{"compound": "Fe2SSe", "space_group": "C222", "method": "PET-OMat-S (machine-learned potential)", "highest Γ-point phonon frequency of the simulation cell [cm-1]": 408.6}
{"compound": "strontium magnesium tungsten oxide (Sr2MgWO6)", "space_group": "P4/mcc", "method": "PET-MAD-S 1.6+D3(BJ) (machine-learned potential)", "highest Γ-point phonon frequency of the simulation cell [cm-1]": 876.2, "energy per atom referenced to the I4/m atomic arrangement [meV per atom]": 109.2}
{"compound": "calcium cadmium oxide (CaCdO2)", "space_group": "Pmma", "system": "at the lattice parameters of CaPbO2", "method": "DFT (PBEsol)", "highest Γ-point phonon frequency of the simulation cell [cm-1]": 325.6}
{"compound": "mercury manganese fluoride (HgMnF4)", "space_group": "P-43m", "method": "MACE-MPA-0 (machine-learned potential)", "highest Γ-point phonon frequency of the simulation cell [cm-1]": 482.6}
{"compound": "gold copper oxide (AuCuO)", "space_group": "Cmme", "method": "MACE-MPA-0 (machine-learned potential)", "remark": "doubtful: it relaxed to a cell whose proportions differ from the given one's by over 8%", "highest Γ-point phonon frequency of the simulation cell [cm-1]": 545.2}
{"compound": "MgMnTe2", "space_group": "P-4m2", "system": "-1.2% uniaxial strain along [001]", "method": "MACE-MPA-0+D3(BJ) (machine-learned potential)", "highest Γ-point phonon frequency of the simulation cell [cm-1]": 252.5, "E(ε) − E(0) [meV per atom]": 0.228, "longitudinal stress in uniaxial tension (+) or compression (−) [GPa]": -0.185}
{"compound": "rhombohedral Sb", "method": "DFT (PBEsol)", "highest Γ-point phonon frequency of the simulation cell [cm-1]": 139.7}
{"compound": "vanadium hydride (VH2)", "space_group": "I4/mmm", "system": "at the lattice parameters of CrH2", "method": "PET-OMat-S (machine-learned potential)", "highest Γ-point phonon frequency of the simulation cell [cm-1]": 1465}
{"compound": "magnesium oxide (MgO)", "space_group": "Fm-3m", "method": "DFT-LDA", "highest Γ-point phonon frequency of the simulation cell [cm-1]": 580.0}
{"compound": "barium calcium hafnium oxide (BaCaHf2O6)", "space_group": "P4mm", "system": "ordering with P4mm symmetry, 67% of pairs unlike", "method": "MACE-MPA-0 (machine-learned potential)", "highest Γ-point phonon frequency of the simulation cell [cm-1]": 793.6, "energy per atom referenced to the I4mm atomic arrangement [meV per atom]": -3.146}
{"compound": "CdO", "space_group": "Fm-3m", "method": "SevenNet-l3i5 (machine-learned potential)", "highest Γ-point phonon frequency of the simulation cell [cm-1]": 402.1}
{"compound": "Nb2WCN2", "space_group": "Imm2", "method": "SevenNet-l3i5 (machine-learned potential)", "highest Γ-point phonon frequency of the simulation cell [cm-1]": 626.8, "energy per atom referenced to the Amm2 atomic arrangement [meV per atom]": 2.353}
{"compound": "litharge (PbO)", "method": "rev-vdW-DF2", "highest Γ-point phonon frequency of the simulation cell [cm-1]": 395.6}
{"compound": "IrNi2", "space_group": "I4/mcm", "method": "PET-OMat-S (machine-learned potential)", "highest Γ-point phonon frequency of the simulation cell [cm-1]": 282.2}
{"compound": "rhombohedral FeF3", "space_group": "R-3c", "system": "+1.5% biaxial strain in the (0001) plane", "method": "PET-OMat-S (machine-learned potential)", "highest Γ-point phonon frequency of the simulation cell [cm-1]": 624.7, "E(ε) − E(0) [meV per atom]": 0.754, "mean biaxial stress (tension positive) [GPa]": 0.574}
{"compound": "gallium scandium aluminum oxide (GaScAl2O6)", "space_group": "Pmma", "system": "ordering with Pmma symmetry, 67% of pairs unlike", "method": "MACE-MPA-0 (machine-learned potential)", "highest Γ-point phonon frequency of the simulation cell [cm-1]": 730.1, "energy per atom referenced to the Imm2 atomic arrangement [meV per atom]": 13.71}